Calculated properties

Formula  Space group  Method  Mean density of states in a window of roughly ±0.2 eV centred on E_F [states/eV per atom]  Spin polarization near E_F [%]  Maximum spin magnetic moment on a single atom [Bohr magnetons]
Sr2NiCoO6  P4/mmm  WC  0.793  -77.14  1.860
CuBa2TeO6  #139  LDA  0.234  -21.54  0.449